Computed values

crystal  space group  theory  m_e* [m_0]
CsBCl3  Pnnm  r²SCAN+rVV10  0.79
Ba3NI3  C2/m  r²SCAN+rVV10  0.39